[r2SCAN+rVV10] amorphous phase of GeSe2, reaction Se-Se + H2S → Se-SH + H-Se of one molecule with one Se-Se bond, at one 2.34 Å bond picked for a low transition state and for a low product, with the attacked Se bonded to 1 Se and 1 Ge, and the leaving Se to 1 Se and 1 Ge at an angle of 101° to the bond, with the molecule beside it, before it reacts (remark: a learned potential made the glass): atoms-in-molecules (AIM) charge on the Se undergoing attack = -0.20 e, q_Bader(leaving Se) = -0.27 e, AIM charge on the sulfur atom from the reactant molecule = 0.05 e, net Bader charge on the transferring H = -0.02 e